Calculated properties

We ran transition-state theory with Eckart tunneling on r2SCAN-D4//ωB97X-D3(BJ) on the gas-phase reaction TiBr4 + CH3SH → Ti(CH3S)Br3 + HBr (remark: the same calculation in ωB97M-V missed its lab check on rates) and found that its log10 rate constant (cm3 molecule-1 s-1, 100 °C, high-P limit) is -22.7, its log10 rate constant (cm3 molecule-1 s-1, 200 °C, high-P limit) is -20.8, its log10 rate constant (cm3 molecule-1 s-1, 300 °C, high-P limit) is -19.5 and its log10 rate constant (cm3 molecule-1 s-1, 400 °C, high-P limit) is -18.6.

When the gas-phase reaction WHBr4 + H2 → WH2Br3 + HBr is calculated with transition-state theory with Eckart tunneling on ωB97M-V//ωB97X-D3(BJ) (ωB97X-V for some structures) (remark: this method missed its lab check on rates; strong spin-orbit coupling is left out), the log10 rate constant (cm3 molecule-1 s-1, 100 °C, high-P limit) is -24.0, the log10 rate constant (cm3 molecule-1 s-1, 200 °C, high-P limit) is -21.4, the log10 rate constant (cm3 molecule-1 s-1, 300 °C, high-P limit) is -19.7 and the log10 rate constant (cm3 molecule-1 s-1, 400 °C, high-P limit) is -18.5.

When the gas-phase reaction Ta(OH)Cl4 + H2O → Ta(OH)2Cl3 + HCl is calculated with transition-state theory with Eckart tunneling on CCSD(T)//ωB97X-D3(BJ) (remark: the same calculation in ωB97M-V missed its lab check on rates; its basis overbinds saddles with such heavy atoms, so the barrier is probably too low), the log10 rate constant (cm3 molecule-1 s-1, 100 °C, high-P limit) is -14.4, the log10 rate constant (cm3 molecule-1 s-1, 200 °C, high-P limit) is -14.2, the log10 rate constant (cm3 molecule-1 s-1, 300 °C, high-P limit) is -14.1 and the log10 rate constant (cm3 molecule-1 s-1, 400 °C, high-P limit) is -13.9.

We ran transition-state theory with Eckart tunneling on PW6B95-D3(BJ)//ωB97X-D3(BJ) on the homogeneous gas reaction in which Mo(C6H6)(CO)2 oxidatively adds H2O to afford MoH(C6H6)(OH)(CO)2 (remark: the same calculation in ωB97M-V missed its lab check on rates; may be far slower at low pressure) and found that its log10 rate constant (cm3 molecule-1 s-1, 100 °C, high-P limit) is -18.9, its log10 rate constant (cm3 molecule-1 s-1, 200 °C, high-P limit) is -17.7, its log10 rate constant (cm3 molecule-1 s-1, 300 °C, high-P limit) is -16.9 and its log10 rate constant (cm3 molecule-1 s-1, 400 °C, high-P limit) is -16.3.

We ran transition-state theory with Eckart tunneling on PW6B95-D3(BJ)//ωB97X-D3(BJ) on the homogeneous gas reaction in which SiCl2(CH2CH3)2 and Zn(C2H5)2 swap ligands to yield SiCl(CH2CH3)3 and Zn(C2H5)Cl (remark: not checked against measurements) and found that its log10 rate constant (cm3 molecule-1 s-1, 100 °C, high-P limit) is -31.0, its log10 rate constant (cm3 molecule-1 s-1, 200 °C, high-P limit) is -27.9, its log10 rate constant (cm3 molecule-1 s-1, 300 °C, high-P limit) is -25.8 and its log10 rate constant (cm3 molecule-1 s-1, 400 °C, high-P limit) is -24.3.

When the gas-phase reaction MoH2Cp2 + C6H5OH → MoH2(OC6H5)Cp + CpH (second reactant: a molecular model of a phenolic hydroxyl; surface modeled: an oxidised carbon mask, or a resist) is calculated with transition-state theory with Eckart tunneling on r2SCAN-D4//ωB97X-D3(BJ) (remark: not checked against measurements; part of the path wasn't followed, so the barrier may be higher), the log10 rate constant (cm3 molecule-1 s-1, 100 °C, high-P limit) is -34.1, the log10 rate constant (cm3 molecule-1 s-1, 200 °C, high-P limit) is -30.2, the log10 rate constant (cm3 molecule-1 s-1, 300 °C, high-P limit) is -27.6 and the log10 rate constant (cm3 molecule-1 s-1, 400 °C, high-P limit) is -25.8.

We ran transition-state theory with Eckart tunneling on PBE0-D3(BJ)//ωB97X-D3(BJ) on the gas-phase protolysis MoF5 + CH3OH → Mo(CH3O)F4 + HF (remark: the same calculation in ωB97M-V missed its lab check on rates; overstated, as the saddle lies below the reactants) and found that its log10 rate constant (cm3 molecule-1 s-1, 100 °C, high-P limit) is -12.0, its log10 rate constant (cm3 molecule-1 s-1, 200 °C, high-P limit) is -12.5, its log10 rate constant (cm3 molecule-1 s-1, 300 °C, high-P limit) is -12.8 and its log10 rate constant (cm3 molecule-1 s-1, 400 °C, high-P limit) is -13.0.

When the homogeneous gas reaction in which MoF5 and SiH(CH3)3 swap ligands to yield MoHF4 and SiF(CH3)3 is calculated with transition-state theory with Eckart tunneling on PW6B95-D3(BJ)//ωB97X-D3(BJ) (ωB97X-V for some structures) (remark: not checked against measurements), the log10 rate constant (cm3 molecule-1 s-1, 100 °C, high-P limit) is -16.4, the log10 rate constant (cm3 molecule-1 s-1, 200 °C, high-P limit) is -16.2, the log10 rate constant (cm3 molecule-1 s-1, 300 °C, high-P limit) is -16.0 and the log10 rate constant (cm3 molecule-1 s-1, 400 °C, high-P limit) is -15.8.